Computed values

LaTl2Sn (P4/mmm) by r2SCAN -> closest La–Sn contact distance 3.39 Å, minimum Tl–Tl interatomic distance 3.39 Å
Al3Ni2Y (P6/mmm, hexagonal) by r2SCAN -> closest Ni–Al contact distance 2.49 Å, closest Y–Ni contact distance 3.02 Å
WB2 (R-3m, rhombohedral) by r2SCAN -> minimum B–B interatomic distance 1.74 Å, closest W–B contact distance 2.21 Å
SnPdNb6 (Cmmm, orthorhombic) by r2SCAN -> closest Nb–Pd contact distance 2.80 Å, minimum Nb–Nb interatomic distance 2.84 Å, closest Nb–Sn contact distance 2.86 Å
K2HgBrCl3 (R-3m) by r2SCAN+rVV10 -> closest Hg–Cl contact distance 2.53 Å, closest Hg–Br contact distance 2.63 Å, closest K–Cl contact distance 3.06 Å
β-MgC2O4·2H2O (Fddd, orthorhombic) by r2SCAN+rVV10 -> closest H–O contact distance 0.98 Å, closest C–O contact distance 1.25 Å, closest Mg–O contact distance 2.04 Å
AgPd2Sc (P4/mmm, tetragonal) by r2SCAN -> closest Sc–Pd contact distance 2.79 Å, closest Pd–Ag contact distance 2.82 Å
BiAg2F5 (Pnma, orthorhombic) by r2SCAN -> closest Bi–F contact distance 2.24 Å, closest Ag–F contact distance 2.49 Å